DFT results

When ZrPt5P in P4/mmm is calculated with r2SCAN meta-GGA, the avg. Bader vol. (Zr) is 11.4 Å^3, the avg. Bader vol. (Pt) is 17.7 Å^3 and the avg. Bader vol. (P) is 11.3 Å^3. We ran r²SCAN+U+rVV10 on Fe1 I1 O3 Sr2 in P4/nmm and found that its avg. Bader vol. (Sr) is 16.7 Å^3, its avg. Bader vol. (Fe) is 8.4 Å^3, its avg. Bader vol. (O) is 14.3 Å^3 and its avg. Bader vol. (I) is 44.1 Å^3. We ran r²SCAN+rVV10 on Sr5Bi3Br in P63/mcm and found that its avg. Bader vol. (Sr) is 21.7 Å^3, its avg. Bader vol. (Bi) is 56.8 Å^3 and its avg. Bader vol. (Br) is 33.3 Å^3. We ran r2SCAN meta-GGA on BaPdPtGa intermetallic in R3m and found that its avg. Bader vol. (Ba) is 27.8 Å^3, its avg. Bader vol. (Pd) is 22.9 Å^3, its avg. Bader vol. (Pt) is 26.3 Å^3 and its avg. Bader vol. (Ga) is 17.3 Å^3. We ran r2SCAN meta-GGA on CaMgZn intermetallic in Pnma and found that its avg. Bader vol. (Ca) is 16.3 Å^3, its avg. Bader vol. (Mg) is 12.5 Å^3 and its avg. Bader vol. (Zn) is 44.7 Å^3. We ran r2SCAN meta-GGA on YPd4Sn12 intermetallic in Im-3 and found that its avg. Bader vol. (Y) is 20.4 Å^3, its avg. Bader vol. (Pd) is 21.5 Å^3 and its avg. Bader vol. (Sn) is 26.0 Å^3. We ran r2SCAN meta-GGA on As2 In1 O8 Y1 in I-4m2 and found that its avg. Bader vol. (Y) is 11.6 Å^3, its avg. Bader vol. (In) is 11.2 Å^3, its avg. Bader vol. (As) is 7.7 Å^3 and its avg. Bader vol. (O) is 14.2 Å^3. We ran r²SCAN+rVV10 on C5H3ClN6Pd in C2/c and found that its avg. Bader vol. (Pd) is 19.1 Å^3, its avg. Bader vol. (C) is 8.5 Å^3, its avg. Bader vol. (N) is 12.1 Å^3, its avg. Bader vol. (H) is 5.8 Å^3 and its avg. Bader vol. (Cl) is 30.6 Å^3.